Ba₃Zn₉Al₂ (Immm); r2SCAN meta-GGA; average partial charge on barium by Bader partitioning: 1.17 e; average partial charge on zinc by Bader partitioning: -0.50 e; average partial charge on aluminum by Bader partitioning: 0.51 e
Li₂Mn₅(PO₄)₄ (P-1); r²SCAN+U; average partial charge on lithium by Bader partitioning: 0.92 e; average partial charge on manganese by Bader partitioning: 1.59 e; average partial charge on phosphorus by Bader partitioning: 3.87 e; average partial charge on oxygen by Bader partitioning: -1.58 e
PtZnGa2 (Cmcm); r2SCAN meta-GGA; average partial charge on platinum by Bader partitioning: -1.32 e; average partial charge on zinc by Bader partitioning: 0.50 e; average partial charge on gallium by Bader partitioning: 0.41 e
Rb3TaO4 (Pnma); r2SCAN meta-GGA; average partial charge on rubidium by Bader partitioning: 0.85 e; average partial charge on tantalum by Bader partitioning: 2.70 e; average partial charge on oxygen by Bader partitioning: -1.31 e
MnNbS₄ (P2/m); r²SCAN+rVV10; average partial charge on manganese by Bader partitioning: 1.32 e; average partial charge on niobium by Bader partitioning: 1.99 e; average partial charge on sulfur by Bader partitioning: -0.83 e
La₂ScInO (P4/mmm); r2SCAN meta-GGA; average partial charge on lanthanum by Bader partitioning: 1.11 e; average partial charge on scandium by Bader partitioning: 1.10 e; average partial charge on indium by Bader partitioning: -1.81 e; average partial charge on oxygen by Bader partitioning: -1.52 e
Zr₂Co₃Pt (R-3m); r2SCAN meta-GGA; average partial charge on zirconium by Bader partitioning: 1.50 e; average partial charge on cobalt by Bader partitioning: -0.42 e; average partial charge on platinum by Bader partitioning: -1.75 e
Cr₂S₃ (P2₁/m); r2SCAN meta-GGA; average partial charge on chromium by Bader partitioning: 1.38 e; average partial charge on sulfur by Bader partitioning: -0.92 e
BaYAuSe3 (Cmcm); r²SCAN+rVV10; average partial charge on barium by Bader partitioning: 1.45 e; average partial charge on yttrium by Bader partitioning: 1.96 e; average partial charge on gold by Bader partitioning: -0.24 e; average partial charge on selenium by Bader partitioning: -1.06 e
Sr₂Si₅N₈ (Pmn2₁); r2SCAN meta-GGA; average partial charge on strontium by Bader partitioning: 1.55 e; average partial charge on silicon by Bader partitioning: 3.19 e; average partial charge on nitrogen by Bader partitioning: -2.38 e
FrCoAmSe₃ (Cmcm); r²SCAN+rVV10; average partial charge on francium by Bader partitioning: 0.81 e; average partial charge on cobalt by Bader partitioning: 0.70 e; average partial charge on americium by Bader partitioning: 1.61 e; average partial charge on selenium by Bader partitioning: -1.04 e
HgRu₂O₆ (P-31m); r2SCAN meta-GGA; average partial charge on mercury by Bader partitioning: 1.25 e; average partial charge on ruthenium by Bader partitioning: 2.11 e; average partial charge on oxygen by Bader partitioning: -0.91 e